Computed values

a wurtzite silicon carbide(10$\bar{1}$0) slab (hydrogen-terminated film, 16.1 Å thick) was studied in DFT-LDA, where its E$_{vac}$ − E$_{VBM}$ equals 4.89 eV.
Within DFT (PBEsol), a beta-silicon nitride(0001) slab (thickness t = 7.3 Å) is found to have an E$_{vac}$ − E$_{VBM}$ of 5.79 eV.
Within PBE+D3(BJ), a (11$\bar{2}$0)-oriented surface of cesium hexafluorostannate (Cs$_{2}$SnF$_{6}$) in P$\bar{3}$m1, No. 164 (thickness t = 9.4 Å) is found to have an E$_{vac}$ − E$_{VBM}$ of 7.72 eV.
an ordered Ga$_{0.5}$Al$_{0.5}$As(100) slab in Pmn2$_{1}$, No. 31 (thickness t = 4.0 Å) was studied in r2SCAN meta-GGA, where its E$_{vac}$ − E$_{VBM}$ equals 5.71 eV.
Within DFT (PBE), the (11-20) surface of SnGe3 in P3m1 (8.3 Å film, hydrogen-capped) is found to have an E$_{vac}$ − E$_{VBM}$ of 4.62 eV.
an ordered Sn$_{0.25}$Si$_{0.25}$Ge$_{0.5}$(11$\bar{2}$0) slab in P3m1, No. 156 (hydrogen-terminated film, 6.2 Å thick) was studied in DFT (PBE), where its E$_{vac}$ − E$_{VBM}$ equals 5.03 eV.
Within DFT (PBE), a two-dimensional crystal of Ga$_{6}$SeS$_{5}$ (remark: doubtful) is found to have an E$_{vac}$ − E$_{VBM}$ of 5.92 eV.
Within HSEsol, a two-dimensional crystal of stannous oxide (SnO) in Pmn2$_{1}$, No. 31 (N = 3 layers) is found to have an E$_{vac}$ − E$_{VBM}$ of 5.67 eV. In experiments on SnO (P4/nmm), the ionisation energy is 4.65 eV (film, p-type, measured in air, photoelectron spectroscopy in air).
The (110) surface of zinc-blende CdSe in F-43m (8.8 Å film) was studied in DFT-LDA, where its E$_{vac}$ − E$_{VBM}$ equals 5.90 eV. In the lab, CdSe (phase not stated) shows an ionisation energy of 6.62 eV (single crystal, (110) face, 1x1 surface).
A (010)-oriented surface of yttrium niobate (YNbO$_{4}$) in Imm2, No. 44 (thickness t = 9.9 Å) was studied in r2SCAN meta-GGA, where its E$_{vac}$ − E$_{VBM}$ equals 6.96 eV.
Within PBE+D3(BJ), a two-dimensional crystal of BiSbS$_{3}$ in C2/m, No. 12 (N = 2 layers) is found to have an E$_{vac}$ − E$_{VBM}$ of 6.04 eV.
A (100)-oriented surface of magnesium orthostannate (Mg$_{2}$SnO$_{4}$) in Pbam, No. 55 (thickness t = 7.8 Å) was studied in DFT (PBE), where its E$_{vac}$ − E$_{VBM}$ equals 6.50 eV.
Within DFT-LDA, a sheet of Sc4SeTe5 in Cm (1 layer) is found to have an E$_{vac}$ − E$_{VBM}$ of 5.65 eV.
Within HSEsol, a KO$_{3}$Br(11$\bar{2}$0) slab in R3m, No. 160 (thickness t = 11.8 Å) is found to have an E$_{vac}$ − E$_{VBM}$ of 7.62 eV.
Within DFT (PBEsol), the (001) surface of rock-salt NaCl in Fm-3m (8.4 Å film) is found to have an E$_{vac}$ − E$_{VBM}$ of 6.70 eV. In the lab, NaCl (Fm-3m) shows an ionisation energy of 9 eV.
A two-dimensional crystal of ordered GeSb$_{2}$Se$_{1.5}$Te$_{2.5}$ was studied in SCAN (remark: doubtful), where its E$_{vac}$ − E$_{VBM}$ equals 5.84 eV.
a zinc-blende aluminum arsenide(110) slab in F$\bar{4}$3m, No. 216 (thickness t = 22.3 Å) was studied in revTPSS, where its E$_{vac}$ − E$_{VBM}$ equals 5.42 eV. Experiment gives AlAs (F-43m) an ionisation energy of 6 eV.
Within HSE06 hybrid DFT, a two-dimensional crystal of SnBiSbSe$_{4}$ (remark: doubtful) is found to have an E$_{vac}$ − E$_{VBM}$ of 5.73 eV.
A film, in (10$\bar{1}$0) orientation, of indium(III) arsenide (InAs) (≈8-Å-thick layer) was studied in DFT (PBE), where its E$_{vac}$ − E$_{VBM}$ equals 4.93 eV.
A two-dimensional crystal of β-gallium(II) sulfide (1-layer) was studied in revPBE+D3(BJ) (remark: doubtful: the cell isn't fully relaxed), where its E$_{vac}$ − E$_{VBM}$ equals 6.15 eV. In the lab, GaS (P63/mmc) shows an ionisation energy of 6.5 eV.
A (001)-oriented surface of galena (lead(II) sulfide) (thickness t = 5.9 Å) was studied in DFT (PBEsol), where its E$_{vac}$ − E$_{VBM}$ equals 4.43 eV. When PbS (Fm-3m) is measured, the ionisation energy is 5 eV (photoemission threshold).
A two-dimensional crystal of ordered GaSe$_{0.625}$S$_{0.375}$ in Cm, No. 8 (N = 2 layers) was studied in PBE+D3(BJ) (remark: doubtful), where its E$_{vac}$ − E$_{VBM}$ equals 5.68 eV.
an ordered LiCl$_{0.75}$Br$_{0.25}$(010) slab in C2/m, No. 12 (thickness t = 7.3 Å) was studied in DFT (PBEsol), where its E$_{vac}$ − E$_{VBM}$ equals 6.59 eV.
A sheet of Hf2SnS3Se3 was studied in DFT (PBEsol), where its E$_{vac}$ − E$_{VBM}$ equals 5.91 eV.